DFT results

When hexagonal close-packed rhenium (at 2.5 GPa) is calculated with optB88-vdW, the ρλ figure of merit for c-axis transport is 4.507 10⁻¹⁶ Ω m². When Pd2In3 [P-3m1] is calculated with DFT (PBEsol), the ρλ figure of merit for c-axis transport is 19.02 10⁻¹⁶ Ω m².